DFT results

| formula | system | functional | remark | core-level Sn 3d binding-energy shift (relative to Sn on Hf's site at charge 0) [eV] |
|---|---|---|---|---|
| monoclinic HfO2 | Sn_Hf-Cu_i pair, charge -1, atom: Sn with 6 O at 2.09 to 2.68 Å and 1 Cu at 2.42 Å, part of the defect | HSE06 ΔSCF on r2SCAN geometries | such values missed their lab check, which had only other elements | -2.17 |